At the r²SCAN+D3(BJ)-ATM level, a neutral vacancy on the aluminum sublattice in NaTl2AlF6 [Fm-3m, No. 225] (vs. pure elements, 40 atoms/cell) shows a formation enthalpy of 13.17 eV. According to HSE06, Rh substituting for Pt in Sr2PtH4 [I4/mmm] (1 in 5) (remark: doubtful: it includes the strain energy of another functional's geometry) has a substitutional energy of 1.59 eV.